Ir4HgGa3 [P4/mmm]
functional: SCAN+rVV10
DOS within ~0.2 eV of E_F: 0.379 states/eV per atom

TiCu2Al [P4/mmm, no. 123]
functional: DFT-PBEsol
DOS within ~0.2 eV of E_F: 0.629 states/eV per atom
average Fermi velocity: 4.622 10⁵ m/s
spin polarization ratio near the Fermi energy: 2.95 %
maximum spin magnetic moment on a single atom: 0.496 Bohr magnetons

BaCu2P2 [P4/nmm], -1.5% biaxial strain in the (001) plane
functional: MS-B86bl
DOS within ~0.2 eV of E_F: 0.371 states/eV per atom

La4PdAg3 [Pmm2, no. 25], +0.75% isotropic strain within the (001) plane
functional: vdW-DF2
DOS within ~0.2 eV of E_F: 1.060 states/eV per atom